- Au (Fm-3m), Cd migration by the vacancy mechanism, on Au's site, paired with a vacancy of Au: r2SCAN meta-GGA QTAIM (Bader) net atomic charge of Cd at the saddle point 0.72 e, magnetic moment of Cd at the transition state 0 Bohr magnetons, V_rel (saddle point) -1.8 Å^3, closest Cd-Au contact in the saddle-point configuration 2.85 Å
- an extra Cd atom in amorphous Si3N4, charge +2, mean over cells' lowest sites: r2SCAN meta-GGA (remark: a learned potential made the glass; the guest binds to a flaw of the glass in some cells) QB(Cd) 1.14 e, total spin magnetic moment 0.0 Bohr magnetons